Calculated properties

DFT-r2SCAN run on FeNi3 (P63/mmc) finished: largest atomic moment = 3.17 μB, magnetisation = 1.41 T, size of the spin polarisation at Fermi level = 60 %, lead of parallel spins over the best other order = 87 meV per magnetic atom; vs experiment: FeNi3 (phase not stated): ordered moment 2.91 μB (for Fe), saturation magnetisation 1.22 T
DFT-r2SCAN run on hexagonal Mn₆Si₂B (20-21) surface (P-62m) finished: surface energy = 1.95 J/m2
DFT-HSE06 run on monoclinic CrVBO₅ (C2/c) finished: computed least direct gap = 2.55 eV
DFT-r2SCAN run on tetragonal NdCoGe (P4/nmm) finished: shear modulus = 45 GPa, Young's modulus = 112 GPa
DFT-r2SCAN run on tetragonal LaAlO₃ (I4/mcm) finished: energy of formation = -3.62 eV/atom; vs experiment: LaAlO3 (perovskite, R-3c): formation enthalpy -1801.6 kJ/mol (298 K)
r2SCAN's bands with HSE06's correction to the gap (with spin-orbit coupling) run on rhombohedral Cs₃Au₃Bi₂ (R-3m), temperature: 300, doping: 20 finished: computed band gap with spin-orbit coupling, negative for an overlap = 1.46 eV
DFT-r2SCAN run on orthorhombic CaNi₂P₄ (Fddd) finished: net moment = 0.00 μB/atom
r2SCAN+rVV10 run on triclinic Na₁₂Mg₂W₃O₁₇ (001) surface (P-1) finished: surface energy = 0.80 J/m2
DFT-r2SCAN run on trigonal LiMg₂Fe₃Te₆ (P-31m) finished: volume = 24.0 Å³/atom
DFT-r2SCAN run on PtAu2MoO6 (P21/m) finished: computed band gap = 0.56 eV
DFT-r2SCAN run on marcasite-type FeSe₂ finished: bulk modulus = 125 GPa; vs experiment: bulk modulus 121.6 GPa (marcasite type (ferroselite), single crystal, 298 K, second-order Birch-Murnaghan fit to 46 GPa, X-ray diffraction under pressure)
r2SCAN+U+rVV10 run on tetragonal VSe₂O₆ (P4cc) finished: computed band gap = 1.64 eV